Computed values

DFT (r2SCAN) gives Sr3Ti3O6(BO3)2 (space group P-62m) an E<sub>f</sub> of -3.20 eV atom⁻¹.
DFT (r2SCAN) gives Sn(BF<sub>4</sub>)F (space group No. 2) a magnetic moment per atom of 0.00 Bohr magnetons per atom.
PET-MAD predicts that LiNbTe<sub>2</sub> (lithium niobium telluride) (space group No. 194) has a thermal pressure coefficient at 300 K from a machine-learning potential of 2.24 MPa/K.
DD-r2SCANH with spin-orbit coupling predicts that La<sub>2</sub>SiO<sub>4</sub>Te (space group No. 57) has a DD-r2SCANH minimum direct gap minus fundamental gap of 0.03 eV.
r2SCAN+rVV10 predicts that α-manganous sulfide has a m<sub>e</sub>* of 1.51 m_e.
optB86b-vdW predicts that NH<sub>4</sub>(Cl<sub>2</sub>)<sub>2</sub>Cl (space group No. 121) has a magnetic moment per atom of 0.00 Bohr magnetons per atom.
DFT (PBEsol) predicts that Zr<sub>2</sub>ZnN (zirconium zinc nitride) (space group No. 63) has a ξ<sub>clean</sub> of 63 nm, an electron–phonon coupling constant times mean square phonon energy of 464 meV², a superconducting gap anisotropy on the Fermi surface of 54 %, a London penetration depth λ<sub>L</sub> in the clean limit of 84 nm and a logarithmically averaged phonon energy ħω_log of 16.6 meV.
DFT (r2SCAN) gives LiCaAlN<sub>2</sub> (lithium calcium aluminum nitride) (space group No. 14) an electronic dielectric constant of 4.82, a min. optical phonon freq. (Γ point) of 136 cm-1 and a maximum phonon frequency ω<sub>max</sub> at Γ (with NAC) of 773 cm-1.